DFT results

r2SCAN meta-GGA gives the (11-20) facet of hexagonal FeCo5 (space group P-6m2, no. 187) (4.9 Å thin film) a largest atomic spin magnetic moment of 3.085 Bohr magnetons.

DFT (PBE) gives the (001) facet of B1 hafnium(III) nitride (9.0 Å thin film) a DOS within ~0.2 eV of E_F of 0.445 states/eV per atom.

HSE06@PBE gives the (11-20) facet of trigonal Ga2AlAs3 (space group P3m1, no. 156) (6.1 Å thin film) a calculated band-gap energy of 0.9 eV.

PET-OMAD-S+D3(BJ) (machine-learned potential) gives monoclinic TeSe (space group C2, no. 5) an atomic volume of 26 Å3/atom.